DFT results

When RuCo$_{3}$Si$_{8}$ (Cmmm, orthorhombic) ((001) in-plane biaxial strain of -2.25%, no out-of-plane cell relaxation) is calculated with MACE-MPA-0 (machine-learned potential), the strain energy is 18.00 meV atom⁻¹ and the average in-plane stress (tensile positive) is -10.13 GPa.

We ran SevenNet-l3i5 (machine-learned potential) on InAlO3 (R3c) (+1.5% biaxial strain in the (0001) plane, other dimensions held) and found that its strain energy is 7.010 meV atom⁻¹ and its average in-plane stress (tensile positive) is 6.852 GPa.

We ran SevenNet-l3i5 (machine-learned potential) on a sheet of Sb$_{2}$SeTe$_{2}$ (both in-plane lattice constants changed by +0.5%) and found that its strain energy is 0.270 meV atom⁻¹ and its average in-plane stress (tensile positive) is 0.276 N/m.

When GaB$_{2}$N$_{3}$ (Imm2, orthorhombic) ((001) biaxial strain, ε = +1.6%) is calculated with PET-OMAD-S (machine-learned potential), the strain energy is 6.461 meV atom⁻¹ and the average in-plane stress (tensile positive) is 8.470 GPa.

We ran SevenNet-0 (machine-learned potential) on Pb$_{3}$SnRu$_{2}$O$_{9}$ (P4/mmm, tetragonal) ((110) in-plane biaxial strain of +1.5%, no out-of-plane cell relaxation) and found that its strain energy is 6.372 meV atom⁻¹ and its average in-plane stress (tensile positive) is 4.969 GPa.

We ran CHGNet 0.3.0 (machine-learned potential) on iron distannide (FeSn$_{2}$) (Fmmm, orthorhombic) (+2% strain applied along the [001] axis) and found that its strain energy is 1.403 meV atom⁻¹ and its uniaxial stress (+ tensile, − compressive) is 1.097 GPa.

We ran DFT (r2SCAN) on scheelite lanthanum niobate ((001) in-plane biaxial strain of +1.5%, no out-of-plane cell relaxation) and found that its strain energy is 6.010 meV atom⁻¹ and its average in-plane stress (tensile positive) is 4.352 GPa.

When a sheet of SnGeSSe (+1% biaxial strain in its plane) is calculated with DFT (LDA), the strain energy is 1.524 meV atom⁻¹ and the average in-plane stress (tensile positive) is 0.649 N/m.

When Pd$_{2}$Au$_{3}$Ag (C2/m, monoclinic) ((001) biaxial strain, ε = +0.5%) is calculated with SevenNet-l3i5 (machine-learned potential), the strain energy is 0.424 meV atom⁻¹ and the average in-plane stress (tensile positive) is 0.781 GPa.

We ran PET-OMAD-S (machine-learned potential) on TaW$_{3}$GeSi$_{7}$ (Cm, monoclinic) (+1.5% strain applied along the [010] axis) and found that its strain energy is 2.787 meV atom⁻¹ and its uniaxial stress (+ tensile, − compressive) is 4.336 GPa.

When zinc-blende aluminum nitride (+2.4% strain applied along the [111] axis) is calculated with DFT (PBE), the strain energy is 7.641 meV atom⁻¹ and the uniaxial stress (+ tensile, − compressive) is 9.561 GPa.

We ran PET-OMAD-S (machine-learned potential) on In$_{2}$PAs (P$\bar{4}$m2, tetragonal) (ε = +4.5% along [001], all other strain components zero) and found that its strain energy is 13.36 meV atom⁻¹ and its uniaxial stress (+ tensile, − compressive) is 3.486 GPa.

When Ti2GaAl (P4/mmm) (+1.5% uniaxial strain along [110]) is calculated with MACE-MPA-0 (machine-learned potential), the strain energy is 1.288 meV atom⁻¹ and the uniaxial stress (+ tensile, − compressive) is 1.743 GPa.

We ran Stillinger-Weber (force field) on CdZn$_{3}$S$_{3}$Se (Cm, monoclinic) ((001) biaxial strain, ε = -0.8%) and found that its strain energy is 1.162 meV atom⁻¹ and its average in-plane stress (tensile positive) is -1.085 GPa.

We ran SevenNet-l3i5 (machine-learned potential) on CsCl-type TiRu ((110) biaxial strain, ε = +0.8%) and found that its strain energy is 1.641 meV atom⁻¹ and its average in-plane stress (tensile positive) is 2.222 GPa.

We ran PET-OMat-S+D3(BJ) (machine-learned potential) on W$_{4}$Se$_{7}$Te (Pm, monoclinic) ((001) biaxial strain, ε = +0.8%) and found that its strain energy is 1.664 meV atom⁻¹ and its average in-plane stress (tensile positive) is 1.605 GPa.

We ran DFT (PBE) on Sr$_{3}$ZrTi$_{2}$O$_{9}$ (P4/mmm, tetragonal) ((001) biaxial strain, ε = +0.8%) and found that its strain energy is 1.707 meV atom⁻¹ and its average in-plane stress (tensile positive) is 2.693 GPa.

We ran PET-OMAD-S (machine-learned potential) on GaVC2 (P3m1) (-1% biaxial strain in the (0001) plane) and found that its strain energy is 2.237 meV atom⁻¹ and its average in-plane stress (tensile positive) is -3.019 GPa.

When Sn$_{4}$Ge$_{7}$Si (P3m1, trigonal) (under +2.25% shear between [0001] and [11$\bar{2}$0]) is calculated with PET-OMAD-S (machine-learned potential), the strain energy is 0.970 meV atom⁻¹ and the shearing stress is 0.517 GPa.

We ran PET-MAD-S 1.6 (machine-learned potential) on Ta2WCN2 (Amm2) (+2.4% biaxial strain in the (100) plane, other dimensions held) and found that its strain energy is 25.04 meV atom⁻¹ and its average in-plane stress (tensile positive) is 15.29 GPa.

When LaPt5 (P6/mmm) (+1.6% uniaxial strain along [1-100], other dimensions held) is calculated with optB88-vdW, the strain energy is 3.954 meV atom⁻¹ and the uniaxial stress (+ tensile, − compressive) is 3.922 GPa.

We ran DFT (PBEsol) on orthorhombic tridymite (SiO2) (C2221) (-0.8% biaxial strain in the (100) plane) and found that its strain energy is 0.891 meV atom⁻¹ and its average in-plane stress (tensile positive) is -0.626 GPa.

We ran DFT (LDA) on SnMoS$_{4}$ (P$\bar{6}$m2, hexagonal) ((0001) in-plane biaxial strain of +1.5%, no out-of-plane cell relaxation) and found that its strain energy is 6.705 meV atom⁻¹ and its average in-plane stress (tensile positive) is 3.674 GPa.

When GeSiO$_{4}$ (Cmmm, orthorhombic) (under +3.38% shear between [001] and [100]) is calculated with rigid-ion Morse (force field), the strain energy is 6.789 meV atom⁻¹ and the shearing stress is 7.262 GPa.

We ran bond-order (force field) on Cd$_{4}$Te$_{3}$Se (P$\bar{4}$3m, cubic) ((111) in-plane biaxial strain of +1%, no out-of-plane cell relaxation) and found that its strain energy is 1.875 meV atom⁻¹ and its average in-plane stress (tensile positive) is 0.908 GPa.

When Pd$_{4}$Se (P$\bar{4}$2$_{1}$c, tetragonal) ((001) biaxial strain, ε = +0.5%) is calculated with PET-OMAD-S (machine-learned potential), the strain energy is 0.386 meV atom⁻¹ and the average in-plane stress (tensile positive) is 0.806 GPa.

We ran PET-OMat-S (machine-learned potential) on Hf2Ti3N5 (C2/m) (+0.75% uniaxial strain along [001]) and found that its strain energy is 0.601 meV atom⁻¹ and its uniaxial stress (+ tensile, − compressive) is 2.395 GPa.

We ran SevenNet-l3i5 (machine-learned potential) on Cu$_{3}$S$_{2}$Se (P$\bar{6}$m2, hexagonal) (-1.2% strain applied along the [0001] axis) and found that its strain energy is 1.046 meV atom⁻¹ and its uniaxial stress (+ tensile, − compressive) is -1.549 GPa.

We ran MACE-MPA-0 (machine-learned potential) on TaMoN2 (P63/mmc) (+1.5% biaxial strain in the (10-10) plane, other dimensions held) and found that its strain energy is 12.52 meV atom⁻¹ and its average in-plane stress (tensile positive) is 12.08 GPa.

When SnSiGe$_{2}$ (R3m, rhombohedral) ((10$\bar{1}$0) biaxial strain, ε = +2%) is calculated with GFN1-xTB (tight binding), the strain energy is 7.150 meV atom⁻¹ and the average in-plane stress (tensile positive) is 2.166 GPa.

We ran DFT (PBE) on sudburyite (PdSb) (P63/mmc) (+3% biaxial strain in the (10-10) plane) (remark: doubtful) and found that its strain energy is 12.21 meV atom⁻¹.

We ran DFT (PBE) on a sheet of MoReS$_{4}$ (both in-plane lattice constants changed by -0.8%) and found that its strain energy is 1.274 meV atom⁻¹ and its average in-plane stress (tensile positive) is -0.878 N/m.